| Formula | Space group | Case | Functional | Remark | Result |
|---|---|---|---|---|---|
| GaN | - | Fe replacing Ga paired with Sc replacing Ga, charge 0, spin 5/2, about C1 symmetry, nucleus: Fe with 4 N at 1.94 to 1.97 Å, part of the defect and with the most spin | PBEsol on HSE06 geometries | transition-metal guests' couplings missed their lab check; the orbital term is left out, and may be large | isotropic ⁵⁷Fe hyperfine coupling a -11.3 MHz; axial ⁵⁷Fe hyperfine coupling b (A∥ = a + 2b) 0.15 MHz |
| rutile SnO₂ | P4₂/mnm | Al replacing Sn paired with Ga replacing Sn, most favourable atomic arrangement for each defect charge | DFT (r2SCAN) | the pair may not be bound; not checked against measurements | relaxation volume (charge -2, Fermi level at the valence band top) -11.1 Å³; relaxation volume (charge -2, Fermi level at the conduction band bottom) -28.2 Å³; slope of the formation energy with tensile biaxial strain in the (001) plane (charge -2, Fermi level at the valence band top) 106 meV/%; slope of the formation energy with tensile strain under uniaxial stress along [100] (charge -2, Fermi level at the valence band top) 21 meV/% |
| amorphous gallium zinc oxide (1:1 Ga:Zn) with one O replaced by N | - | site: O, original bonds: O–Ga 1.85 Å, O–Ga 1.86 Å, O–Ga 1.87 Å | HISS | a learned potential made the glass; not checked against measurements, and a related check on crystals missed; one site in one model | reaction energy of filling the O vacancy (negative if favourable) (from ½N2, charge 0 when empty and -1 when filled, Fermi level at the conduction band minimum) -0.74 eV; reaction energy of filling the O vacancy (negative if favourable) (from ½N2, charge +2 when empty and -1 when filled, Fermi level at the conduction band minimum) -3.44 eV |
| Ru(0001), with a quarter layer of O in hcp hollows (2×2) | - | surface Ru atom (bonded to 9 Ru, and to Cl of the adsorbate; 1.2 Å below the adsorbate-free surface's top heavy atom) beside intact adsorbed WOCl4, coverage 0.99 per nm² | r²SCAN ΔSCF on r²SCAN+rVV10 geometries | its lab check passed, but had no case like this; at best metastable, as a reacted form is lower | core-level Ru 3d5/2 binding energy (from the Fermi level, calibrated to one measured line) 279.63 eV; core-level Ru 3d5/2 binding-energy shift (relative to the substrate's own line) -0.36 eV; initial-state part of the Ru 3d5/2 shift (relative to the substrate's own line) -0.30 eV; final-state (screening) part of the Ru 3d5/2 shift (relative to the substrate's own line) -0.06 eV |
| GaP | - | Mg replacing Ga paired with O replacing P, charge -2, atom: P with 3 Ga at 2.32 to 2.34 Å and 1 Mg at 2.58 Å, 2.6 Å from the defect | HSE06 ΔSCF on r²SCAN geometries | such values missed their lab check, which had only other elements; one k-point can split like atoms by about 0.3 eV | core-level P 2p binding-energy shift (relative to the perfect crystal) -1.09 eV |
| hydroxylated monoclinic ZrO₂(-111) surface (4.5 bridging OH/nm²) | - | C atom (in C6H17HfN2O; bonded to 2 H, N and C; one of 2 alike) of the adsorbed product of the step O-Hf(NEtMe)3* + H2O → O-Hf(NEtMe)2(OH)* + HNEtMe (earlier: Hf(NEtMe)4 binds at O-H and loses NEtMe as HNEtMe), adsorbate coverage of 0.75 per nm² | r²SCAN ΔSCF on r²SCAN+rVV10 geometries | its lab check passed, but had no case like this; the product may have lower forms | core-level C 1s binding energy (from the vacuum level of the adsorbate-free surface, calibrated to one measured line) 290.32 eV |
| all-amorphous HfO₂-on-Al₂O₃ stack | - | O atom (bonded to 4 Hf at 2.02 to 2.80 Å; 6.0 Å from the defect's centre; 5.5 Å into the amorphous HfO2 from the interface) at an O vacancy (charge -2; 0.5 Å into the amorphous HfO2 from the interface) in a stack | PBEsol ΔSCF on HSE06 geometries | atoms' shifts narrowly missed their lab check; one small model of the interface; includes a wider rearrangement of the stack | core-level O 1s binding-energy shift (relative to the same atom without the defect) -0.42 eV; initial-state part of the O 1s shift (relative to the same atom without the defect) -0.29 eV; final-state (screening) part of the O 1s shift (relative to the same atom without the defect) -0.13 eV |
| m-HfO₂ | - | C replacing O paired with Ti replacing Hf, -2 charge state, on the oxygen site with 4 hafnium neighbors between 2.14 and 2.25 Å | DFT (r2SCAN) | - | Bader charge of O (one atom 2.8 Å from the defect's centre) -1.35 e; Bader charge of Hf (one atom 3.0 Å from the defect's centre) 2.55 e; Bader charge of O (mean over 2 atoms 3.2 Å from the defect's centre) -1.29 e; Bader charge of O (mean over 2 atoms 3.4 Å from the defect's centre) -1.29 e; Bader charge of O (one atom 3.5 Å from the defect's centre) -1.35 e; Bader charge of O (one atom 3.7 Å from the defect's centre) -1.36 e |